| Formula | Symmetry | Case | Theory | Remark | Result |
|---|---|---|---|---|---|
| α-Al2O3 | R-3c | vacancy of Al, net spin 2 μB at charge -1 and 1 μB at charge -2, in a metastable form at charge -1 | DD-r²SCAN | such barriers missed their lab check, and real ones can be far lower | ΔEb for h⁺ capture (Marcus), initial charge state -2 0.17 eV |
| alpha-quartz SiO2 | P3221, trigonal | Fe_i, net spin moment: 3 μB for charge +1, 4 μB for charge 0, metastable defect configuration for charge 0 | HISS | the carrier changes its orbital on the way; from an extrapolated curve; such barriers missed their lab check, and real ones can be far lower | Marcus barrier for electron capture in charge state +1 0.19 eV; ΔEb for h⁺ capture (Marcus), initial charge state 0 2.23 eV |
| wurtzite GaN | P63mc, hexagonal | K_Ga, M_tot = 1 μ_B at q = +1, M_tot = 2 μ_B at q = 0 | DD-r²SCAN | the spin is unsure; may be a broken-symmetry spin state; such barriers missed their lab check, and real ones can be far lower | ΔEb for h⁺ capture (Marcus), initial charge state 0 0.06 eV |
| diamond cubic Si | Fd-3m, cubic | (S_Si–Sn_Si) defect complex, M_tot = 1 μ_B at q = +1, M_tot = 0 μ_B at q = 0 | HISS | such barriers missed their lab check, and real ones can be far lower | Marcus barrier for electron capture in charge state +1 0.38 eV |
| monoclinic HfO2 | - | P_O, oxygen site having 3 hafnium neighbours, mean distance 2.08 Å, excess of spin-up over spin-down worth 1 μB at charge +6 and 0 μB at charge +5, charge +5 relaxed to a metastable form | r²SCAN | it has rearranged away from the named sites; one charge is never the lowest (negative U); an unsure charge correction; one vibration describes it poorly; the host also self-traps holes; from an extrapolated curve; such barriers missed their lab check, and real ones can be far lower | ΔEb for h⁺ capture (Marcus), initial charge state +5 0.24 eV |
| ZnGaInO4 | P2/m, monoclinic | (V_Zn–H_i) defect complex, ordered cations, spin moment of 1 μB in the 0 charge state and 0 μB in the -1 charge state | HSE | one charge is never the lowest (negative U); the carrier changes its orbital on the way; from an extrapolated curve; such barriers missed their lab check, and real ones can be far lower | Marcus barrier for electron capture in charge state 0 0.14 eV; classical activation energy for hole capture at charge -1, from the CC diagram 0.07 eV; ΔEb for h⁺ capture (Marcus), initial charge state -1 0.07 eV |
| β-Si3N4 | - | Zn_Si, M_tot = 1 μ_B at q = +1, M_tot = 2 μ_B at q = 0 | HSE | the spin is unsure; a lower electronic state was found; one vibration describes it poorly; from an extrapolated curve; such barriers missed their lab check, and real ones can be far lower | Marcus barrier for electron capture in charge state +1 0.37 eV; classical activation energy for hole capture at charge 0, from the CC diagram 0.77 eV; ΔEb for h⁺ capture (Marcus), initial charge state 0 0.85 eV |
| 4H-SiC | P63mc | N on C's site next to interstitial H, on the quasi-cubic site of C, net spin 0 μB at charge +2 and 1 μB at charge +1 | r²SCAN | a lower electronic state was found; it has rearranged away from the named sites; one charge is never the lowest (negative U); the pair isn't bound at some charges; one vibration describes it poorly; the carrier changes its orbital on the way; from an extrapolated curve; such barriers missed their lab check, and real ones can be far lower | Marcus barrier for electron capture in charge state +2 0.10 eV; ΔEb for h⁺ capture (Marcus), initial charge state +1 0.04 eV |